At the r2SCAN+rVV10 level, monolayer GaSe-type AlS on a polar monolayer of CuInP2S6 (√3×√3 on 1×1 cells, rotated by 30°, the polar layer strained to fit) (remark: not checked against measurements) shows a biaxial strain of the CuInP2S6 layer of 1.22 %, a magnitude of the electrostatic potential step across a lone CuInP2S6 layer on this lattice of 0.491 V and a biaxial strain of the GaSe-type AlS layer of 0.00 %.
At the r2SCAN+rVV10 level, monolayer WS2 on a polar monolayer of CuInP2S6 (2×2 on 1×1 cells, the polar layer strained to fit) (remark: not checked against measurements) shows a biaxial strain of the CuInP2S6 layer of 4.27 %, a magnitude of the electrostatic potential step across a lone CuInP2S6 layer on this lattice of 0.505 V and a biaxial strain of the WS2 layer of 0.00 %.